When the etch step (*N)3Si(NH2) + HF(g) + H2O(g) → (*N)3SiF + H2O(g) + NH3(g) (HF replacing NH2, with H2O as the proton's relay) on amorphous Si3N4 surface terminated with 4.3 NH2 and 4.3 NH per nm² (initial d(Si-N) = 1.72, 1.75, 1.77, 1.77 Å at the reacting Si, 1.72 Å bond broken, cell area 1.16 nm²) is calculated with r2SCAN+rVV10 (remark: its edge-sharing tetrahedra may be unusually reactive; one patch of a glass that a learned potential made; one site of one small amorphous model; the surface is metastable, as it has a lower form), the calculated HOMO–LUMO gap of the thin slab after the step (including surface states, any gaseous product removed) is 3.86 eV. When the reaction Si-H* + RuO4 → Si-(RuO4·H)* on silicon (100) surface, 2×1 dimer reconstruction, with one hydrogen atom on each dimer atom (in-plane cell area 1.18 nm², pressure of the gas 10 Pa) is calculated with transition-state theory on rev-vdW-DF2//r2SCAN+rVV10 (remark: this method missed its lab check on sticking probabilities; a lower path may exist; a lower, reacted state exists; an electron probably moves on adsorption; with estimated vibrations), the log10 of the forward rate constant from the adsorbed state (s⁻¹) at 250 °C is 10.1. When the gas-phase dissociative ionization e⁻ + ZnMe(SMe) → ZnMe + SMe⁺ + 2 e⁻ is calculated with B2GP-PLYP-D3(BJ)//ωB97X-D3(BJ) (remark: not checked against measurements), the thermodynamic threshold (T = 0 K) is 12.48 eV. We ran rev-vdW-DF2 on solid Ru(C5H4Br)(C5H5) (C5H4Br has SMILES Brc1ccc[cH-]1) (molecular crystal, space group P21/m, 2 formula units per primitive cell) and found that its calculated density is 2.355 g/cm3, its unique-axis lattice constant is 8.986 Å and its lowest optical phonon frequency at Γ is 38 cm-1. We ran LAK on r2SCAN geometries on an In atom (neighbours O at 2.09, 2.10, 2.22, 2.42 and 2.47 Å; nearest metal Zn at 3.14 Å; 2.26 Å from the defect) with the most spin in its sphere at an O vacancy (charge +1; the missing O was bonded to 1 In, 1 Ga and 1 Zn; nearest metals In at 2.3 Å, Zn at 2.3 Å, Ga at 2.6 Å, Zn at 3.2 Å and Ga at 3.6 Å) in amorphous In-Ga-Zn oxide (In:Ga:Zn = 1:3:2) (remark: a learned potential made the glass; it may ionize in a larger cell; this form is never the stable one in HSE06) and found that its spin-up minus spin-down s-electron count in the atomic PAW sphere is 0.076 electrons, its atomic p spin population (PAW sphere) is 0.052 electrons and its atomic d spin population ρd within the PAW radius is 0.012 electrons. We ran r2SCAN with HSE06 band edges on Ta on Al's site in CuAu-ordered GaAlAs2 (P-4m2) (an ordered alloy, in the growth that favours it most, with chemical potentials relative to the elements of -0.93 eV for Ta and -0.91 eV for Al) (remark: not checked against measurements) and found that its charge-state +2 formation energy (EF at the VB maximum) is 1.48 eV, its charge-state +1 formation energy (EF at the VB maximum) is 1.83 eV, its charge-state 0 formation energy (EF at the VB maximum) is 2.67 eV, its charge-state -1 formation energy (EF at the VB maximum) is 4.70 eV, its charge-state -2 formation energy (EF at the VB maximum) is 7.14 eV and its formation energy (EF = Eg/2) is 2.67 eV. We ran r²SCAN on a Zn atom (neighbours O at 1.87, 1.95, 2.01 and 2.08 Å; nearest metal In at 2.97 Å) in a-InZnO (In:Zn = 5:1) (pristine, quenched model 2) (remark: not checked against measurements; a learned potential made the glass) and found that its ΔEB(Zn 1s, initial state) with respect to the pristine-film Zn average is -0.34 eV. We ran B2GP-PLYP-D3(BJ)//ωB97X-D3(BJ) on the gas-phase dissociation YI2 → YI + I (remark: not checked against measurements) and found that its BDE at 0 K is 3.71 eV. When the gas-phase dissociative ionization e⁻ + GeCl3(NEtMe) → GeCl2(NEtMe) + Cl⁺ + 2 e⁻ is calculated with PBE0-D3(BJ)//ωB97X-D3(BJ) (remark: not checked against measurements), the thermodynamic threshold (T = 0 K) is 16.66 eV. We ran r²SCAN on zinc on the indium site (ZnIn) in IGZO (P2/m) (with an ordered cation distribution, In sublattice site surrounded by 6 O at 2.19 Å on average, net spin moment 1 μB when the charge is 0 and 0 μB when it is -1, in a metastable geometry when it is -1) (remark: from an extrapolated curve; such values missed their lab check) and found that its Franck–Condon relaxation energy in charge state 0 after a vertical transition from charge state -1 is 0.37 eV and its Huang–Rhys S of the final charge state 0 after a vertical transition at the geometry of charge state -1 is 7.2. When one Rh atom on free-standing monolayer 1T-PtSe2 with two Se vacancies, one in each face and as close as they can be is calculated with RPBE on r2SCAN+rVV10 geometries (remark: the same calculation in r2SCAN+rVV10 missed its lab check; a lower state that displaces an atom of the sheet isn't counted), the binding strength at the deepest site, measured from the isolated atom (positive if bound) is 3.98 eV and the energy change from an adatom on the pristine sheet to the most stable site is -1.49 eV. We ran B3LYP-D4/C-PCM with no outer waters on [MoF5(H2O)]²⁻ dissolved in water (octahedral, S = 3/2) and found that its O-H bond distance (most positive H) is 0.972 Å, its ZPE is 85.0 kJ mol⁻¹ and its CN of Mo is 6. We ran r2SCAN+rVV10//rev-vdW-DF2 on SiH3(ads) on C54-TiSi2(111) (Si-term., 10.3 Cl/nm² preadsorbed) (periodic surface cell of 1.36 square nanometres) (remark: the same calculation in rev-vdW-DF2 missed its lab check on clean surfaces; the surface itself rearranges; the layer rearranges into a lower form than its reference; the layer has a lower arrangement that the search missed; may include a further rebuilding of the surface) and found that its energy of formation from SiH4(g) and H2(g) is 0.28 eV and its ΔE_ads relative to the clean surface (positive = weaker adsorption) is 0.70 eV. We ran r2SCAN ΔSCF on r2SCAN+rVV10 geometries on a C atom (in C9H23HfN2O; bonded to H, O and 2 C) of the adsorbed product of the step O-Hf(NEtMe)3* + iPrOH → O-Hf(NEtMe)2(OiPr)* + HNEtMe (earlier: Hf(NEtMe)4 binds at O-H and loses NEtMe as HNEtMe) on SiO2(101) (α-cristobalite, single SiOH: 4.9 nm⁻²) (adsorbed at a surface density of 0.61 × 10¹⁴ per cm²) (remark: its lab check passed, but had no case like this; the product may have lower forms) and found that its binding energy Eb of the carbon 1s level with respect to the vacuum level of the surface without adsorbates (calibrated to one measured line) is 291.74 eV. When an AbC BcA-stacked parallel HfSe2-on-ZrSe2 heterobilayer (atomic planes listed from the bottom, A/B/C for anions, layers strained to share one in-plane unit cell) is calculated with HSE06 on r2SCAN+rVV10 geometries (remark: not checked against measurements), the valence band edge Ev at the zone centre relative to the vacuum above the top surface is -6.097 eV, the layer-resolved VBM weight (layer 1, numbered bottom to top) is 72 %, the layer-resolved VBM weight (layer 2, numbered bottom to top) is 28 %, the vacuum-aligned CBM at M (top-side vacuum reference) is -5.045 eV, the fraction of the CBM probability density in layer 1 from the bottom is 84 % and the fraction of the CBM probability density in layer 2 from the bottom is 16 %. We ran LDA on hexagonal wurtzite GaN ((0001)-oriented film, +1% biaxial strain) (remark: the same calculation in HSE06 missed its lab check) and found that its calculated band gap is 2.04 eV. We ran HSE06 on r2SCAN+rVV10 geometries on Sc,Nb:ZrO2, orthorhombic Pbcn, 12.5% Sc + 12.5% Nb on cation sites (σ = 0, single SQS configuration, Zr24Sc4Nb4O64) (remark: not checked against measurements) and found that its calculated band gap (counting any defect levels) is 5.15 eV. When the CuAl(111) surface (C2/m) (outer planes as cut: Cu2/Al/Al/Cu at depths of 0.0/0.3/0.4/1.1 Å, axes: 12.1 × 4.1 × 6.9 Å) is calculated with optB88-vdW//rev-vdW-DF2 (remark: not checked against measurements), the work function φ is 4.63 eV. When an O atom (bonded to 3 Ga; 3.74 Å from the defect) at an O vacancy (charge +2; the missing O was bonded to 3 Ga; nearest metals Ga at 1.9 Å, Ga at 2.1 Å, Ga at 2.3 Å, Ga at 3.0 Å and Ga at 3.1 Å) in Ga2O3 in the amorphous state is calculated with r²SCAN (remark: such values missed their lab check; a learned potential made the glass; includes a lasting rearrangement of the glass), the electric quadrupole coupling constant C_Q of the O-17 nucleus is 5.29 MHz and the asymmetry ηQ of the quadrupole coupling tensor is 0.39. We ran a collision-limit estimate on PBE0-D3(BJ) on the gas-phase reaction TeH(SMe) → TeH + SMe (remark: not checked against measurements; spin-orbit coupling is treated only roughly) and found that its log10 of the upper-bound first-order rate constant (s⁻¹) in the high-pressure limit at 200 °C is -5.8, its log10 of the upper-bound first-order rate constant (s⁻¹) in the high-pressure limit at 300 °C is -1.9 and its log10 of the upper-bound first-order rate constant (s⁻¹) in the high-pressure limit at 400 °C is 0.8. We ran RPBE//r2SCAN+rVV10 on the etch step *MoO2 + *Cl → MoO2Cl(g) (the Mo is an adatom, and takes Cl from the terrace) on Mo(110) with a terrace Cl density of 0.9 per nm² (in-plane supercell area: 1.12 nm2) (remark: not checked against measurements; the open-shell product is less sure) and found that its energy of reaction with the products at infinite separation is 4.17 eV, its energy change on desorption of the gaseous product is 3.44 eV and its E_des of the product from its lowest-energy adsorbed state found is 3.75 eV. We ran r2SCAN+rVV10//rev-vdW-DF2 on the surface step H2O* + Br* ⟶ HBr* + OH* on tetragonal MoSi2(112) terminated by Si (remark: not checked against measurements) and found that its surface reaction energy ΔE, each adsorbate in its own cell is 0.44 eV. When a (001)-oriented SrIrO3/P4mm-BaTiO3/SrIrO3 heterostructure with SrO-terminated electrodes under short-circuit boundary conditions (film: 17 cation layers, termination: TiO2, electrodes: SrIrO3 (cubic perovskite) strained to the film, model: abrupt single-domain) is calculated with r2SCAN+rVV10 (remark: not checked against measurements), the out-of-plane zero-field polarization of the structure at the film center is 25.7 μC cm⁻², the electric displacement field at the center of the film is 24.7 μC cm⁻², the out-of-plane lattice strain in the center of the film relative to bulk under the same in-plane strain is -0.8 % and the mean out-of-plane polar shift between the cation and anion sublattices in the bulk is 0.14 Å. When the scission of the Si-N bond of Si(NH2)(OH)2-NHSiH3 (a Si3N4 model cluster) by OH⁻ in aqueous solution (explicit solvation by 3 further H2O, 1 mol dm⁻³ etchant, by an associative mechanism) is calculated with LC-ωPBE-D3(BJ)/SMD//B3LYP-D4 (remark: this method missed its lab check), the relative Gibbs energy of intermediate 3 (adduct, 25 °C, separated reactants = 0) is -2.6 kJ mol⁻¹, the G(INT4, adduct) − G(separated reactants) at 25 °C is 43.0 kJ mol⁻¹ and the Gibbs energy ΔG of the post-reactive complex relative to the reactants at infinite separation (25 °C) is -24.1 kJ mol⁻¹.